[r2SCAN] MgCu5Ga2 [P4/mmm]: incompressibility = 120 GPa
[r2SCAN] double perovskite Sr2EuRuO6: incompressibility = 141 GPa
[r2SCAN+rVV10] Bi2In2Se5 [P-3m1]: incompressibility = 40 GPa
[r2SCAN+U] MnGa2TeO8 [Cmmm]: incompressibility = 202 GPa
[r2SCAN] Cu3Te2Se [Imm2]: incompressibility = 66 GPa
[r2SCAN] Ba4LaPd3O12 [C2/m]: incompressibility = 103 GPa
[r2SCAN] LiNb10O18 [P2_1/c]: incompressibility = 171 GPa
[r2SCAN+U] NdTiO3 [Pnma]: incompressibility = 182 GPa
[r2SCAN] MnNi9Sb2 [P4/mmm]: incompressibility = 183 GPa
[r2SCAN] PrPtAl [Pnma]: incompressibility = 106 GPa
[r2SCAN] Sr2CuTeO6 [I4/m]: incompressibility = 133 GPa
[r2SCAN] ScCoNiSn [F-43m]: incompressibility = 133 GPa
[r2SCAN] Y2AsSe [I4_1/amd]: incompressibility = 82 GPa
[r2SCAN] ordered Ba0.75Sr0.25C2O4 [P1]: incompressibility = 44 GPa
[r2SCAN] Pt6ZnSb [P4/mmm]: incompressibility = 224 GPa
[r2SCAN+U] LaCrWO6 [P-31c]: incompressibility = 148 GPa